Simulation summary

WC gives tetragonal Cs<sub>2</sub>TeCl<sub>4</sub>Br<sub>2</sub> [I4/mmm] a softest optical mode frequency at q = 0 (negative if unstable) of 30.79 cm^-1.

BLYP+D3(BJ) gives monoclinic ZnCdSSe [Cm] (under biaxial strain of -0.5% in the (001) plane) an E(ε) − E(0) of 0.295 meV/atom and a half-trace of the in-plane stress tensor (compression negative) of -0.390 GPa.